Simulation summary

Ga1 In1 S3 (space group R3c), (11-20) face, 6.4 Å thick film | PBEsol | VBM depth below vacuum: 6.3 eV
Al1 O3 Y1 (space group R-3c), (11-20) face, 10.6 Å thick film | PBEsol | VBM depth below vacuum: 6.6 eV